La2RhIr3 in R-3m was studied in r2SCAN, where its resistivity–mean free path product along the worst axis equals 27.1 ×10⁻¹⁶ Ω m².

Within r2SCAN, Ag2 Ni1 Pd6 in Fmmm, no. 69 is found to have a plasma frequency of 5.55 eV, a Fermi-surface rms average of vF of 5.61 ×10⁵ m/s, a resistivity–mean free path product (ρλ) of 10.4 ×10⁻¹⁶ Ω m², a minimum plasma energy ħω_p of 5.07 eV, a plasma frequency along the direction where it is highest of 5.85 eV and a product of bulk resistivity and mean free path (ρ0λ) along the optimal axis of 9.35 ×10⁻¹⁶ Ω m².